First-principles data

Formula, Symmetry, Functional, Result
RbInAl2Br8, No. 148, r2SCAN+rVV10, conduction-band effective mass parallel to the ab plane 0.46 m₀; me*[001] 0.70 m₀
Rb4Mn3Cl10, No. 139, r2SCAN+U+rVV10, conduction-band effective mass parallel to the ab plane 0.99 m₀; me*[001] 43 m₀
NbS2ICl, No. 2, r2SCAN+rVV10, me* (12° from [1−10]) 0.66 m₀; me* (10° from [110]) 1.9 m₀; effective mass of electrons at an angle of 10° to the crystallographic c axis 3.4 m₀
Cs2Ho2HfS6, No. 12, r2SCAN+rVV10, electron m* (∥ b) 0.35 m₀; me* (17° from [101]) 0.77 m₀; me* (3° from [10−1]) 1.7 m₀
CsAlF4, No. 140, r2SCAN, conduction-band effective mass parallel to the ab plane 0.48 m₀; me*[001] 0.51 m₀
ErCo(CN)6·4H2O, No. 63, r2SCAN+rVV10, me*[001] 18 m₀; electron m* (∥ b) 22 m₀; electron effective mass along the a axis 35 m₀
K2CuGeBr5, No. 36, r2SCAN+rVV10, electron effective mass along the a axis 0.27 m₀; me*[001] 1.6 m₀
NaTaO3, No. 63, r2SCAN, me*[001] 0.34 m₀; electron m* (∥ b) 0.34 m₀; electron effective mass along the a axis 9.1 m₀
C10H22N4O10, No. 5, r2SCAN+rVV10, electron effective mass along the a axis 4.2 m₀; electron m* (∥ b) 16 m₀
Ca5NbN5, No. 57, r2SCAN, electron m* (∥ b) 0.40 m₀; me*[001] 0.42 m₀; electron effective mass along the a axis 0.58 m₀
Rb2KPuO5, No. 71, r2SCAN, electron effective mass along the a axis 2.0 m₀; electron m* (∥ b) 20 m₀
La2MoO6, No. 14, r2SCAN, electron m* (∥ b) 2.0 m₀; electron effective mass at 5° from the normal to the bc plane 2.0 m₀; effective mass of electrons at an angle of 5° to the crystallographic c axis 4.7 m₀
CsYSe3O8, No. 2, r2SCAN, effective mass of electrons at an angle of 19° to the crystallographic b axis 0.83 m₀; electron effective mass at 19° from the normal to the bc plane 5.8 m₀; electron effective mass along a direction 16° from the reciprocal axis c* 11 m₀
KNa2CuBr4, No. 63, r2SCAN+rVV10, electron effective mass along the a axis 0.30 m₀; me*[001] 0.39 m₀; electron m* (∥ b) 0.39 m₀
KLaSiS4, No. 11, r2SCAN+rVV10, electron m* (∥ b) 1.0 m₀; me* (15° from [10−1]) 1.4 m₀; conduction-band effective mass along the [101] axis 3.5 m₀
La3CuAl2O9, No. 164, r2SCAN, conduction-band effective mass parallel to the ab plane 2.0 m₀; me*[001] 2.6 m₀
orthorhombic MgSnN2, -, r2SCAN, me*[001] 0.18 m₀; electron effective mass along the a axis 0.20 m₀; electron m* (∥ b) 0.20 m₀
BiMnO3, C2/c, r2SCAN+U, me* (5° from [101]) 0.63 m₀; electron m* (∥ b) 1.2 m₀; me* (7° from [10−1]) 6.2 m₀
Cs3TiCl7, P4/mbm, r2SCAN+rVV10, conduction-band effective mass parallel to the ab plane 22 m₀; me*[001] 5.8 m₀
Sr3GeSe4, No. 25, r2SCAN+rVV10, me*[001] 0.34 m₀; electron effective mass along the a axis 0.49 m₀; electron m* (∥ b) 11 m₀
tvalchrelidzeite (Hg3SbAsS3), -, r2SCAN+rVV10, me* (16° from [100]) 0.38 m₀; electron effective mass perpendicular to that direction 0.74 m₀
Li3Ti3VO8, C2/m, r2SCAN+U, me* (5° from [100]) 1.4 m₀; electron m* (∥ b) 3.2 m₀; electron effective mass along a direction 5° from the reciprocal axis c* 5.9 m₀
Bi2Ti2O7, Ima2, r2SCAN, electron effective mass along the a axis 3.4 m₀; electron m* (∥ b) 5.6 m₀; me*[001] 7.6 m₀
Li3MnTi2Se6, No. 2, r2SCAN, me* (12° from [1−10]) 0.86 m₀; me* (16° from [11−1]) 1.9 m₀; me* (12° from [011]) 6.9 m₀